DFT results

Q: What does DFT-PBEsol give for CaLaPTe(11-20) surface in #160 (10.8 Å film)?
A: The surface energy γ is 0.96 J m-2.

Q: What does HISS give for the (11-20) surface of wurtsalt ZnZrN2 in P3m1 (9.8 Å film)?
A: The VBM depth below vacuum is 5.16 eV.

In the lab, undoped HfO2 (monoclinic, P21/c) shows a band gap of 5.7 eV.
Q: What does DFT-HSE06 give for Co substituting for Hf in HfO2 in P42/nmc (12.5% Co)?
A: The theoretical widest DOS gap near the Fermi level EF is 2.637 eV, the theoretical E_gap (HOMO-LUMO) is 2.388 eV, the total spin magnetic moment of the cell is 5 μ_B and the highest spin moment of any atom is 3.313 μ_B.

Q: What does DFT-PBEsol give for the (110) surface of RuPtZnAl in F-43m (17.0 Å film)?
A: The surface energy γ is 2.18 J m-2.

Q: What does DFT (LDA) give for a two-dimensional crystal of Sb₂SeTe₂ in #2 (1 layer)?
A: The conduction band minimum below the vacuum level is 4.70 eV.

Task: estimate the optB88-vdW result for a neutral vacancy on the rhodium sublattice in Rh₂NiGa₃ in #123 (24-atom cell).
Answer: density of electronic states g(E) within roughly 0.4 eV on either side of the Fermi level 0.464 states/eV per atom

Q: What does CAM-B3LYP give for Sr₂MgPoO₆ in #12 (remark: doubtful)?
A: The theoretical widest DOS gap near the Fermi level EF is 5.886 eV.

Q: What does DFT-PBEsol give for Nb₄V₂C₃(10-10) surface in #157 (18.2 Å film)?
A: The density of electronic states g(E) within roughly 0.2 eV on either side of the Fermi level is 0.634 states/eV per atom.

Task: estimate the r²SCAN+rVV10 result for Cr substituting for Ag (site 2 of 2) in Ag3PSe4 in Pmn21 (1 in 12).
Answer: substitution energy E_sub 0.03 eV

Task: estimate the DFT-r2SCAN result for cesium replacing rubidium (site 3 of 3) in Rb₃KZn₂Sn₂ in #6 (1 in 12).
Answer: theoretical widest DOS gap near the Fermi level EF 0.610 eV and theoretical E_gap (HOMO-LUMO) 0.610 eV

Q: What does DFT-HSE06 give for a neutral iridium-on-titanium antisite in Ti₂Ir₉Ni in #123 (48-atom cell, from the pure elements) (remark: doubtful: it includes the strain energy of another functional's geometry)?
A: The defect formation enthalpy ΔHf is 3.33 eV.

Task: estimate the DFT-HSE06 result for KCuTe in #194.
Answer: theoretical widest DOS gap near the Fermi level EF 1.680 eV and theoretical E_gap (HOMO-LUMO) 1.680 eV

Q: What does DFT-PBEsol give for AuGaTe₃ in #2?
A: The Voigt–Reuss–Hill shear modulus is 10.42 GPa, the polycrystalline Young's modulus (Hill) is 26.78 GPa, the isotropic Poisson ratio (VRH) is 0.286, the isotropic aggregate VP is 2.155 km s⁻¹, the polycrystalline shear wave velocity is 1.180 km s⁻¹ and the Debye temperature ΘD from the average sound velocity is 127.7 K.

Q: What does DFT-HSE06 give for indium replacing palladium in Fe₂RhPd in #123 (1 in 8) (remark: doubtful: it includes the strain energy of another functional's geometry)?
A: The substitution energy E_sub is 1.14 eV.

Q: What does PBEsol+D3(BJ) give for the (010) surface of SrSnS2 in P21/m (10.4 Å film) (remark: doubtful: it includes the strain energy of another functional's geometry)?
A: The surface energy γ is 1.03 J m-2.

Q: What does DFT-r2SCAN give for NaPdO₆I(11-20) surface in #149 (7.7 Å film)?
A: The VBM depth below vacuum is 6.65 eV.